DFT results

Σ55 (756)[11-2] symmetric tilt grain boundary in fcc Ir by r2SCAN meta-GGA => radius of the largest interstitial hole, to the nearest nucleus 2.22 Å
Σ29 (730)[001] symmetric tilt grain boundary in diamond-cubic Si by r2SCAN meta-GGA => radius of the largest interstitial hole, to the nearest nucleus 2.58 Å
Σ27 (115)[1-10] symmetric tilt grain boundary in bcc W by r2SCAN meta-GGA => radius of the largest interstitial hole, to the nearest nucleus 2.30 Å
the Σ11 (441)/(-2-25)[1-10] asymmetric tilt grain boundary in fcc Cu by r2SCAN meta-GGA (remark: a lower structure may exist; may depend on the cell's size) => radius of the largest interstitial hole, to the nearest nucleus 1.91 Å
asymmetric 27.8° grain boundary (2 -8 7)/(-10 4 1) (Σ13) in fcc Al by r2SCAN meta-GGA => radius of the largest empty sphere, measured to the nearest nucleus 2.24 Å
Σ27 (552)[1-10] symmetric tilt grain boundary in bcc Nb by r2SCAN meta-GGA => radius of the largest interstitial hole, to the nearest nucleus 2.19 Å
the (431) twin boundary in C11b MoSi2 by r2SCAN meta-GGA => radius of the largest interstitial hole, to the nearest nucleus 2.23 Å
Σ5 (310)[001] symmetric tilt grain boundary in θ-CuAl2 by r2SCAN meta-GGA => radius of the largest interstitial hole, to the nearest nucleus 1.96 Å
Σ29 (423)[11-2] symmetric tilt grain boundary in CsCl-type RuAl by r2SCAN meta-GGA => radius of the largest interstitial hole, to the nearest nucleus 2.06 Å
the (109)[010] symmetric tilt grain boundary in C11b WSi2 by r2SCAN meta-GGA => radius of the largest interstitial hole, to the nearest nucleus 2.10 Å
the Si-rich antiphase boundary on (1 1 1) with displacement vector 1/2[1 0 0] in fluorite CoSi2 by r2SCAN meta-GGA => radius of the largest empty sphere, measured to the nearest nucleus 2.30 Å
the Σ31 (651)[-111] symmetric tilt grain boundary in CsCl-type RhAl by r2SCAN meta-GGA => radius of the largest interstitial hole, to the nearest nucleus 2.11 Å
asymmetric 26.5° grain boundary (7 -12 4)/(-13 -6 2) (Σ19) in fcc Rh by r2SCAN meta-GGA => radius of the largest empty sphere, measured to the nearest nucleus 2.16 Å
Σ59 (7-13)[11-2] symmetric tilt grain boundary in fluorite NiSi2 by r2SCAN meta-GGA => radius of the largest interstitial hole, to the nearest nucleus 2.38 Å
asymmetric 46.4° grain boundary (12 -11 5)/(16 -3 -5) (Σ29) in L12 Al3Sc by r2SCAN meta-GGA => radius of the largest empty sphere, measured to the nearest nucleus 2.42 Å
the (401)[010] symmetric tilt grain boundary in rutile TiO2 by r2SCAN meta-GGA (remark: may depend on the cell's size; a lower structure may exist; the boundary is a wide layer) => radius of the largest interstitial hole, to the nearest nucleus 2.37 Å
the Σ3 (22-1)/(001)[1-10] asymmetric tilt grain boundary in bcc Ta by r2SCAN meta-GGA => radius of the largest interstitial hole, to the nearest nucleus 2.04 Å
twin boundary on the (32-53) plane of WC-structure WC by r2SCAN meta-GGA => radius of the largest interstitial hole, to the nearest nucleus 2.04 Å
asymmetric 27.8° grain boundary (2 -8 7)/(-10 4 1) (Σ13) in L12 Al3Lu by r2SCAN meta-GGA (remark: a lower structure may exist) => radius of the largest empty sphere, measured to the nearest nucleus 2.42 Å
Σ85 (11 7 0)[001] symmetric tilt grain boundary in bcc Mo by r2SCAN meta-GGA => radius of the largest interstitial hole, to the nearest nucleus 2.07 Å
(10 -9 -1 7)/(5 -11 6 7) asymmetric grain boundary (22°) in hcp Ru by r2SCAN meta-GGA => radius of the largest empty sphere, measured to the nearest nucleus 2.12 Å
Σ7 (321)[-111] symmetric tilt grain boundary in diamond-cubic Ge by r2SCAN meta-GGA => radius of the largest interstitial hole, to the nearest nucleus 2.89 Å
the asymmetric 33.6° grain boundary (-2 -13 5)/(-3 -3 2) (Σ33) in CsCl-type OsAl by r2SCAN meta-GGA => radius of the largest empty sphere, measured to the nearest nucleus 2.06 Å
the Σ29 (423)[11-2] symmetric tilt grain boundary in CsCl-type NiAl by r2SCAN meta-GGA => radius of the largest interstitial hole, to the nearest nucleus 1.96 Å